Computed values

Within PBEsol, the (0 0 1) surface of FeNaGe2O6 pyroxene (7.9 Å slab) (remark: not the ground state) is found to have a magnetization M of 0.5 μB/atom.
NiAs-type titanium monoselenide was studied in WC, where its density of states within about 0.2 eV of the Fermi energy equals 0.676 states/eV per atom and its average band velocity magnitude at E_F equals 2.432 10⁵ m/s.
CoPdSb4 (P21/c, #14) was studied in MACE-MPA-0 (machine-learned potential), where its atomic volume equals 22 Å³/atom.
Within r2SCAN, a neutral Ba vacancy in Ba2GeTe2F2 (P-4m2) (28-atom cell) is found to have a mean radial displacement of the defect's first coordination shell (positive outward) of 0.379 angstrom and a greatest distance moved by any host atom of 0.597 angstrom.
Within r2SCAN+rVV10, the Cd_Ag defect in AgY4La (P4/mmm, #123) (1 in every 4 substituted) is found to have a density of states within about 0.4 eV of the Fermi energy of 1.378 states/eV per atom.
The Se_I defect (site 2 of 4) in CdI3 (C2, #5) (1 in every 36 substituted) was studied in r2SCAN, where its cell spin magnetic moment equals 1 μ_B and its highest spin moment of any atom equals 0.596 μ_B.
The (0 0 1) surface of sodium monophosphide (P212121, #19) (15.1 Å slab) was studied in PBEsol, where its ionization potential equals 2.6 eV.
Within LAK, Hg2MgS3 (Imm2, #44) is found to have a computed maximum gap around the Fermi energy of 1.191 eV and a computed E_LUMO − E_HOMO of 1.191 eV.
Within rMS-RPBEl, the v_Te (q = 0) defect (next to 1 Cd and 3 Hg) in Hg4Cd2Se3Te3 (Cm, #8) (36-atom supercell, referenced to the pure elements) (remark: doubtful: it includes the strain energy of another functional's geometry) is found to have a defect formation energy of 1.2 eV.
Within r2SCAN+D3(BJ), the v_Se (q = 0) defect (site 2 of 6) in PtHf4Se6Te4 (P3m1, #156) (45-atom supercell, referenced to the pure elements) is found to have a defect formation energy of 4.1 eV.
The (11-20) surface of CuAgCo2 (R-3m, #166) (3.9 Å slab) was studied in HSE06, where its density of states within about 0.2 eV of the Fermi energy equals 0.255 states/eV per atom, its spin polarisation of the electronic states near the Fermi level equals -1.13 % and its highest spin moment of any atom equals 2.154 μ_B.
Within mTASK, a 2D sheet of ordered BiOBr0.5I0.5 (P4mm, #99) (number of layers: 2) (remark: doubtful) is found to have a CBM depth below vacuum of 4.3 eV.
The (1 0 0) surface of Ir5V (Cmmm, #65) (7.6 Å slab) was studied in HSE12+SOC, where its computed energy gap equals 0.0 eV.
Within r2SCAN, a neutral O vacancy (site 1 of 4) in HfW2TiO8 (Imm2) (36-atom cell) is found to have a density of states within about 0.4 eV of the Fermi energy of 0.339 states/eV per atom.
Within r2SCAN+SOC, Y3Sc3C2 (C2) is found to have an atomic volume of 23 Å³/atom.
Within LDA, the Ag_In defect in thortveitite-type indium germanate (1 in every 6 substituted) (remark: doubtful: it includes the strain energy of another functional's geometry) is found to have an energy of substitution of 5.1 eV.